{"formula": "triclinic FeLiO3", "sg": "#1", "xc": "r2SCAN", "remark": "not the ground state", "lattice constant a [Å]": 4.775, "lattice constant b [Å]": 4.788, "lattice constant c [Å]": 5.095}
{"formula": "tetragonal Al2IrRu3Ta2", "sg": "#99", "xc": "r2SCAN", "lattice constant a [Å]": 3.071, "lattice constant c [Å]": 12.36}
{"formula": "tetragonal Al2CoTi", "sg": "#123", "xc": "r2SCAN", "lattice constant a [Å]": 2.811, "lattice constant c [Å]": 6.889}
{"formula": "tetragonal Cs2F4V", "sg": "#139", "xc": "r2SCAN", "remark": "not the ground state", "lattice constant a [Å]": 4.261, "lattice constant c [Å]": 14.74}
{"formula": "BeCu2SnS4", "sg": "I-42m", "case": "As substituting for S, 1 in 16", "xc": "r2SCAN", "lattice constant a [Å]": 5.240, "lattice constant c [Å]": 10.78, "mean distance from the doped site to its 4 nearest neighbours [Å]": 2.362, "change in volume per atom [%]": 0.988}
{"formula": "CuIn5S4Se4", "sg": "P-42m", "xc": "r2SCAN", "lattice constant a [Å]": 5.713, "lattice constant c [Å]": 11.34}
{"formula": "Ag2In3Sn3", "sg": "C222", "xc": "r2SCAN", "remark": "doubtful: the k-mesh, or the interpolation on it, may be too coarse", "lattice constant a [Å]": 6.451, "lattice constant b [Å]": 8.984, "lattice constant c [Å]": 6.654}
{"formula": "trigonal AgCuSr6", "sg": "#163", "case": "palladium-on-silver substitution (Pd_Ag), site fraction 1/4", "xc": "r2SCAN", "lattice constant a [Å]": 7.615, "lattice constant c [Å]": 14.51, "mean distance from the doped site to its 6 nearest neighbours [Å]": 3.042, "change in volume per atom [%]": -1.055}
{"formula": "Sr3BeN2O", "sg": "P4/mmm", "case": "Mg substituting for Be, 1 in 4", "xc": "r2SCAN", "lattice constant a [Å]": 3.769, "lattice constant c [Å]": 8.738, "mean distance from the doped site to its 2 nearest neighbours [Å]": 1.904, "change in volume per atom [%]": 3.186}
{"formula": "tetragonal Cu2InRh", "sg": "#123", "case": "ruthenium-on-rhodium substitution (Ru_Rh), site fraction 1/8", "xc": "r2SCAN", "lattice constant a [Å]": 3.795, "lattice constant c [Å]": 3.942, "mean distance from the doped site to its 12 nearest neighbours [Å]": 2.714, "change in volume per atom [%]": 0.023}
{"formula": "tetragonal Cu2SiTe4", "sg": "#111", "case": "indium-on-copper substitution (In_Cu), site fraction 1/8", "xc": "r2SCAN", "lattice constant a [Å]": 6.015, "lattice constant c [Å]": 5.520, "mean distance from the doped site to its 4 nearest neighbours [Å]": 2.798, "change in volume per atom [%]": 3.059}
{"formula": "AuBaGa2", "case": "(001) slab, roughly 14 angstroms thick, using the ordered phase's crystallographic axes", "xc": "PBEsol", "lattice constant a [Å]": 4.353, "lattice constant b [Å]": 12.19, "mean distance to the nearest neighbour [Å]": 2.789, "height between the outermost atoms [Å]": 12.93}
{"formula": "Sc3RuPt2", "sg": "P4/mmm", "xc": "r2SCAN", "lattice constant a [Å]": 3.307, "lattice constant c [Å]": 9.391}
{"formula": "chalcopyrite As2CdGe", "case": "niobium-on-cadmium substitution (Nb_Cd), site fraction 1/10", "xc": "r2SCAN", "lattice constant a [Å]": 5.961, "lattice constant c [Å]": 11.37, "mean distance from the doped site to its 4 nearest neighbours [Å]": 2.527, "change in volume per atom [%]": 0.002}
{"formula": "tetragonal AlFe2Mn", "sg": "#139", "case": "chromium-on-iron substitution (Cr_Fe), site fraction 1/16", "xc": "PBEsol", "lattice constant a [Å]": 3.967, "lattice constant c [Å]": 5.604, "mean distance from the doped site to its 8 nearest neighbours [Å]": 2.443, "change in volume per atom [%]": 0.665}
{"formula": "L21 Co2MnSn", "case": "silver-on-manganese substitution (Ag_Mn), 25% Ag-doped", "xc": "PBEsol", "lattice constant a [Å]": 5.943, "mean distance from the doped site to its 8 nearest neighbours [Å]": 2.624, "change in volume per atom [%]": 2.147}
{"formula": "monoclinic AgAu2CsSe2", "sg": "#12", "case": "barium-on-cesium substitution (Ba_Cs), site fraction 1/6", "xc": "r2SCAN", "lattice constant a [Å]": 10.03, "lattice constant b [Å]": 6.287, "lattice constant c [Å]": 5.949, "mean distance from the doped site to its 18 nearest neighbours [Å]": 3.927, "change in volume per atom [%]": -3.413}
{"formula": "Ga3Al2As3Sb2", "sg": "Cm", "case": "Se substituting for As (next to 1 Al and 3 Ga), 1 in 9", "xc": "r2SCAN", "lattice constant a [Å]": 13.70, "lattice constant b [Å]": 4.206, "lattice constant c [Å]": 10.13, "mean distance from the doped site to its 4 nearest neighbours [Å]": 2.591, "change in volume per atom [%]": 0.919}
{"formula": "InTe-II", "case": "beryllium-on-indium substitution (Be_In), site fraction 1/16", "xc": "r2SCAN", "lattice constant a [Å]": 6.225, "mean distance from the doped site to its 6 nearest neighbours [Å]": 2.967, "change in volume per atom [%]": -0.168}
{"formula": "SnI2O6F2", "case": "Cl substituting for O (site 1 of 3) in a sheet, 1 in 18", "xc": "HSE06", "lattice constant a [Å]": 5.612, "lattice constant b [Å]": 6.360, "height between the outermost atoms [Å]": 3.760, "change in area per atom [%]": 3.729}
{"formula": "tetragonal C2CoLa", "sg": "#76", "case": "aluminum-on-cobalt substitution (Al_Co), 25% Al-doped", "xc": "r2SCAN", "lattice constant a [Å]": 3.888, "lattice constant c [Å]": 14.68, "mean distance from the doped site to its 4 nearest neighbours [Å]": 2.110, "change in volume per atom [%]": 2.734}
{"formula": "Ag5SbS4", "sg": "Cmc21", "case": "Mg substituting for Sb, 1 in 4", "xc": "r2SCAN", "lattice constant a [Å]": 7.773, "lattice constant b [Å]": 12.57, "lattice constant c [Å]": 8.689, "mean distance from the doped site to its 3 nearest neighbours [Å]": 2.364, "change in volume per atom [%]": -0.091}
{"formula": "monoclinic Al3AsGa4Sb6", "sg": "#8", "case": "silicon-on-gallium substitution (Si_Ga) (site 3 of 4), site fraction 1/12", "xc": "r2SCAN", "lattice constant a [Å]": 7.474, "lattice constant b [Å]": 4.326, "lattice constant c [Å]": 24.64, "mean distance from the doped site to its 4 nearest neighbours [Å]": 2.632, "change in volume per atom [%]": 0.231}
{"formula": "monoclinic Cu3InO6", "sg": "#12", "case": "nickel-on-copper substitution (Ni_Cu) (4-fold site), site fraction 1/9", "xc": "r2SCAN", "lattice constant a [Å]": 6.840, "lattice constant b [Å]": 9.649, "lattice constant c [Å]": 3.135, "mean distance from the doped site to its 4 nearest neighbours [Å]": 1.791, "change in volume per atom [%]": -0.559}